Computed values

[RPBE//rev-vdW-DF2] N₂ dissociation (N₂* → 2 N*) on Rh(211) with 9.4 preadsorbed NH per nm², periodic surface cell of 1.07 square nanometres (remark: the layer rearranges into a higher form than its reference, and a lower one may exist; the barrier may be too high, as the path starts above the reactants' lowest state): reverse activation barrier from the separately adsorbed products = 0.73 eV
[rev-vdW-DF2] reaction Ru(dmbd)* → Ru(CH3C(CH)C(CH2)CH3)* + H* on Ru/Si-terminated CsCl-type RuSi(110) precovered with 14.4 Si per nm², 0.97 nm² cell, dmbd: 2,3-dimethylbutadiene (remark: this method missed its lab check on clean surfaces' barriers; the surface itself rearranges; an adsorbed state may be short-lived; the barrier may be too high, as the path starts above the reactants' lowest state; the layer rearranges into a higher form than its reference, and a lower one may exist; the barrier may be too low, as DFT didn't follow the whole path): reverse activation barrier from the separately adsorbed products = 1.42 eV
[optB88-vdW//rev-vdW-DF2] reaction Si₂H₆* + F* → SiH₃SiH₂* + HF* on Mo(321) precovered with 10.8 F per nm², periodic surface cell of 1.11 square nanometres (remark: the same calculation in rev-vdW-DF2 missed its lab check on clean surfaces' barriers; an adsorbed state may be short-lived; the barrier may be far too high, as the path may not begin at the reactant's lowest pose): reverse activation barrier from the separately adsorbed products = 1.42 eV
[RPBE//rev-vdW-DF2] the reaction Si3H8* → SiH3SiHSiH3* + H* on Si-terminated PtSi(011) (axes b < a < c) precovered with 3.8 CH2CHCH2 per nm², 1.58 nm² cell: reverse activation barrier from the separately adsorbed products = 2.22 eV, energy of the transition state relative to the gas-phase reactant = 2.41 eV, energy of the transition state less that on the clean surface, both relative to the gas = 1.92 eV
[RPBE//rev-vdW-DF2] dissociation of adsorbed HCl into adsorbed Cl and H on Si-terminated IrSi(011) (lattice axes ordered b < a < c) precovered with 10.2 P per nm², periodic surface cell of 1.57 square nanometres (remark: the surface itself rearranges; the layer rearranges into a higher form than its reference, and a lower one may exist; an adsorbed state may be short-lived): reverse activation barrier from the separately adsorbed products = 0.75 eV
[optB88-vdW//rev-vdW-DF2] SiH₃Cl* → SiH₃* + Cl* step on a NiSi(111) slab with Ni/Si termination and 1.9 Me-amd per nm² already adsorbed, 1.54 nm² cell, Me-amd: N,N'-dimethylacetamidinate (remark: the same calculation in rev-vdW-DF2 missed its lab check on clean surfaces' barriers; the layer rearranges into a higher form than its reference, and a lower one may exist; the saddle has no imaginary mode on a rigid slab; the search may have missed a lower arrangement of the layer; a lower path, on which other bonds change too, may exist; the barrier may be too low, as DFT didn't follow the whole path; getting through the layer probably has a higher barrier): reverse activation barrier from the separately adsorbed products = 1.38 eV
[RPBE//rev-vdW-DF2] reaction CO2* → CO* + O* on Si-terminated tetragonal MoSi2(112) precovered with 9.7 CO per nm², periodic surface cell of 1.24 square nanometres (remark: the surface itself rearranges; the layer rearranges into a lower form than its reference; an adsorbed state may be short-lived; the layer has a lower arrangement that the search missed; the layer rearranges into a higher form than its reference, and a lower one may exist; may include a further rebuilding of the surface; the products may have a lower form, or attract): reverse activation barrier from the separately adsorbed products = 0.25 eV
[r2SCAN+rVV10//rev-vdW-DF2] reaction HCl* → Cl* + H* on Ni-terminated δ-Ni2Si(100) (axes b < a < c) precovered with 5.7 Cl per nm², periodic surface cell of 1.05 square nanometres (remark: the same calculation in rev-vdW-DF2 missed its lab check on clean surfaces' barriers): reverse activation barrier from the separately adsorbed products = 0.94 eV
[RPBE//rev-vdW-DF2] the reaction CoCl2* + Si* → CoCl* + SiCl* on Co/Si-terminated CoSi(100) precovered with 13.7 Si per nm², 1.17 nm² cell (remark: the surface itself rearranges; the layer rearranges into a higher form than its reference, and a lower one may exist; the barrier may be too high, as the path starts above the reactants' lowest state; a lower path, on which other bonds change too, may exist; the path may rise further; the barrier may be too low, as DFT didn't follow the whole path; only an estimate, as no saddle converged): reverse activation barrier from the separately adsorbed products = 2.16 eV